DFT results

NbWHf2O8 (Pm) / r2SCAN meta-GGA / theoretical band gap: 0.0 eV
HfNbAl3C4 (P-6m2) / GGA-PBEsol / theoretical band gap: 0.0 eV
NiCuAl2 (No. 123) / GGA-PBE / average DOS within approximately ±0.2 eV of the Fermi level: 0.223 states/eV per atom / mean Fermi velocity ⟨v_F⟩: 9.280 10⁵ m/s
ScIn2BN4 (No. 12) / GGA-PBEsol / atomic volume: 11 Å^3/atom
B2AsN (No. 115) / GFN1-xTB (tight binding) (remark: without LO-TO splitting) / top zone-centre optical mode: 851 cm⁻¹
HfNbCN (No. 160) / LAK / average DOS within approximately ±0.2 eV of the Fermi level: 0.308 states/eV per atom / mean Fermi velocity ⟨v_F⟩: 7.132 10⁵ m/s
Cu3Au-type Pt3Ni / GGA-PBEsol (remark: not the ground state) / average DOS within approximately ±0.2 eV of the Fermi level: 1.678 states/eV per atom / spin polarization near E_F: -41.61 % / maximum spin magnetic moment on a single atom: 0.657 μ_B
La2MnFeO6 (No. 225) / GGA-PBE / formation energy: -2.5 eV per atom
rock salt thallium iodide, +1% biaxial strain in the (001) plane / r2SCAN meta-GGA / theoretical band gap: 2.6 eV; vs experiment: unstrained TlI (Cmcm): band gap = 2.79 eV
Pb2HfTiO6 (No. 160) / GGA-PBE (remark: without LO-TO splitting) / top zone-centre optical mode: 778 cm⁻¹
TiNbAl4 (No. 3) / GGA-PBE / average DOS within approximately ±0.4 eV of the Fermi level: 0.838 states/eV per atom
Ga2AlN3 (P-3m1), at 8 GPa / r²SCAN+rVV10 / CBM effective mass: 0.30 m_e